Simulation summary

formula & space group & functional & remark & density of states N(E) averaged over approximately EF ± 0.4 eV [states/eV per atom] & E_mix (ref. TaW₂Al and NbW₂Al, both Fm3̄m) [meV per atom] \\
\hline
Al₃W₆NbTa₂ & Immm, no. 71 & HISS & doubtful: it relaxed to a cell whose proportions differ from the given one's by over 8% & 0.440 & 2.512 \\